First-principles data

We ran DFT (PBEsol) on Hf2NbZr3C3N3 (P31m) (remark: doubtful: it includes the strain energy of another functional's geometry) and found that its mixing enthalpy with respect to P3m1 HfZrCN and P3m1 NbZrCN is 8.052 meV atom⁻¹.